First-principles data

compound	system	method	remark	result
fluorinated α-Al₂O₃(0001) with 10.2 F/nm²	ligand transfer F* + AlCl(CH3)2 → CH3* + AlFCl(CH3), which hands CH3 to a top Al atom (originally bonded to 2 O and 2 F; already with 1 CH3 in place of as many F), 1.37 nm² surface cell	RPBE//r2SCAN+rVV10	not checked against measurements; the ligand ends on another atom; the starting surface has a lower form	energy of the separated products relative to the separated reactants -0.18 eV; product desorption energy -1.20 eV
diamond(111) with every top-layer C capped by a single H	etch step (*C)3CH + I(g) → (*C)3C• + HI(g) (I• taking H), 0.88 nm² surface cell	RPBE//r2SCAN+rVV10	not checked against measurements; without the halogen atom's spin-orbit coupling	energy of the separated products relative to the separated reactants 0.90 eV
I transfer from adsorbed MoOI₃ to the Mo/Si-terminated tetragonal MoSi₂(110) surface to give MoOI₂* and I*	-	RPBE//rev-vdW-DF2	this method puts whole depositions too far uphill	reaction energy with each species adsorbed separately 0.14 eV
SnO₂ with an amorphous structure	reaction Sn-O + H2O → Sn-OH + H-O of one molecule with one Sn-O bond, for cleavage of one 1.93 Å bond selected for a low transition-state energy, where the attacked Sn has 5 O neighbors and the departing O has 2 Sn neighbors, with an Sn–O–Sn angle of 128°	r2SCAN on r2SCAN+rVV10 geometries	the same calculation in r2SCAN+rVV10 missed its lab check on reaction energies; a learned potential made the glass; other bonds change too; the search is unsure in glasses with a metal; the attacked bond doesn't fully break	energy change on reaction, starting from the free gas and the gas-free glass (negative when favoured) -1.25 eV